We ran PBEsol on HSE06 geometries on a substitutional C impurity at the O site neighboring the O vacancy (CO–VO) in ferroelectric orthorhombic hafnia (charge -1, spin 1/2, on the O site with 3 Hf at a mean 2.10 Å and the O site with 4 Hf at a mean 2.18 Å, about C1 symmetry, nucleus: O with 3 Hf at 2.03 to 2.15 Å, 3.24 Å from the atom with the most spin) (remark: this charge is never the stable one; the electron may be partly the host's own) and found that its ¹⁷O Fermi contact term is -14.2 MHz, its anisotropic ¹⁷O hyperfine coupling constant b (A∥ = a + 2b) is -3.17 MHz, its ¹⁷O quadrupole coupling constant is 1.27 MHz and its spin density integrated over the atom's Voronoi cell is 0.047 electrons.
When a Si3≡C• dangling bond near the Al2O3/4H-SiC(0001) interface (1.0 Å into the 4H-SiC from interface 2, the C face, (000-1), of 4H-SiC against Al2O3, total charge +1, reaction: among the atoms of C-H + H in a bond of the channel, a step that breaks C-Si, C-H and Si-H and forms C-H, C-Si and O-Al) is calculated with HISS + transition-state theory with a kT/h prefactor (remark: one path at one site in one model; a more direct path may be much lower; the same calculation in HSE06 missed its lab check), the log10(k_forward [s⁻¹]), ZPE included, at 125 °C is -1.3, the log10(k_forward [s⁻¹]), ZPE included, at 400 °C is 4.8, the base-10 logarithm of the reverse rate constant (s⁻¹) including zero-point energy at 125 °C is 5.3 and the base-10 logarithm of the reverse rate constant (s⁻¹) including zero-point energy at 400 °C is 8.6.
When Mo(110) + 21.5 H/nm² (adsorbed on the bare surface) (0.84 nm² slab cell) is calculated with r2SCAN+rVV10 (remark: from a provisional projection), the initial-state average ICOHP of the back bonds to Mo left unbroken, for surface Mo that gains 4 added H neighbours is -2.27 eV and the mean ICOHP of the intact Mo–Mo back bonds after modification, for surface Mo bonded to 4 added H is -1.84 eV.
We ran DFT-PBEsol on the band of the rock of CH3 bonded to N (the 2nd highest in wavenumber of 3 such; 2 modes per cell) at the reacting site after the step Si-H* + HfCp(NMe2)3 → Si-Hf(C5H5)(NMe2)2* + HNMe2 on Si(100)-(2×1)-H phase with all dimers doubly occupied as H–Si–Si–H (1.2 nm² per periodic cell) (remark: the product may have lower forms) and found that its harmonic band position averaged over modes with intensities as weights is 1094 cm-1.
We ran HISS on missing O atom near the interface of amorphous SiO2 with amorphous InGaZnO4, atomistic model 2 (1.8 Å into the amorphous SiO2 from interface 1, total charge 0, reaction: Si-Si + NH3 → Si-NH2 + H-Si) (remark: one path at one site in one model; may include a change elsewhere in the stack; not checked against measurements) and found that its initial-state energy relative to the isolated neutral site and gas-phase NH3 is 0.14 eV and its energy change from the isolated neutral site and gaseous NH3 to the final state is -2.40 eV.
We ran r2SCAN on r2SCAN+rVV10 geometries on a Cl atom (bonded to Hf, and to Ga of the surface) of intact adsorbed HfCl4 on bare amorphous InGaZnO4 substrate (surface coverage 0.86 nm⁻²) (remark: one small patch, and a learned potential made the glass) and found that its Bader charge on Cl in the ground state is -0.62 e, its Bader charge of Cl with the core hole (hole charge included) is 0.06 e and its ΔN_Bader of the adsorbate (core-hole state minus ground state, overestimates charge transfer) is 0.20.
When the initial uptake of MoO2Cl2 after the inhibitor butylphosphonic acid (100 Pa; a full layer wherever it stays) on clean Ru(0001) surface versus an a-HfO2 surface with 6.7 OH groups per nm² (p_precursor = 10 Pa) is calculated with transition-state theory on r2SCAN+rVV10 (no better than guessing on published processes) (remark: this method missed its lab check on sticking probabilities; first steps on ideal surfaces, not a film's selectivity; one patch of a glass that a learned potential made; the limits are for a further step that takes 1 s or no time; this approach missed its lab check on selectivity; uptake on HfO2 is rough), the lower limit of log10 of the uptake-rate ratio Ru(0001)/HfO2 at 250 °C is -8.5 and the orders of magnitude by which uptake on Ru(0001) is faster than on HfO2 at 250 °C, upper limit is 2.9.
We ran transition-state theory on rev-vdW-DF2//r2SCAN+rVV10 on the reaction Ru(chd)(CO)3 → Ru(chd)(CO)2* + CO (Ru(chd)(CO)3 = tricarbonyl(1,3-cyclohexadiene)ruthenium) on a-SiO2 with an OH site density of 4.1 sites/nm² (10 Pa gas pressure, 1.45 nm² cell) (remark: not checked against measurements; one patch of a glass that a learned potential made; the slab has a lower form; with estimated vibrations) and found that its −kB d ln k_des/d(1/T) of the gaseous product at 250 °C is 0.08 eV and its log10 k in s⁻¹ for the product desorption step at 250 °C is 12.7.
We ran DFT-HSE06 on Cu in an interstitial position (Cu_i) in rock-salt magnesia (remark: a lower state may be missing; less sure for a partly filled d or f shell; the host's gap may be too narrow; this method missed its lab check) and found that its ε(2+/1+) − Ev is 0.99 eV, its Ec − ε(2+/1+) is 5.55 eV, its ε(1+/0) − Ev is 6.39 eV and its Ec − ε(1+/0) is 0.15 eV.
When the gas-phase EI fragmentation HfOBr2 + e⁻ → [HfBr2]⁺ + O + 2e⁻ is calculated with r2SCAN-D4//ωB97X-D3(BJ) (remark: not checked against measurements), the 0 K thermochemical limit for the reaction is 14.75 eV.
When an O atom (bonded to 4 Zn; 3.35 Å from the defect) at an O vacancy holding one H (charge +1; as H on metal; the missing O was bonded to 3 In and 1 Zn; nearest metals Zn at 1.9 Å, In at 2.2 Å, In at 2.6 Å, In at 2.7 Å and Zn at 2.7 Å) in amorphous In-Zn-O with In:Zn = 1:1 is calculated with LAK on r2SCAN geometries (remark: such values missed their lab check; a learned potential made the glass; the sign means little, as η is near 1), the C_Q(¹⁷O) is 2.19 MHz.
When an ordered monolayer of the thiol C4H10S (R-SH → RS* + ½ H2, R = butyl) on pristine (111) facet of Cu is calculated with r2SCAN+rVV10 on rev-vdW-DF2 geometries (remark: not checked against measurements; without the metal adatoms that real thiolates bind; a small difference, which magnifies errors), the differential reaction energy per molecule from 3.64 to 4.55 molecules/nm² (negative = favorable) is -1.4 eV and the differential reaction energy per molecule from 4.55 to 5.21 molecules/nm² (negative = favorable) is -1.6 eV.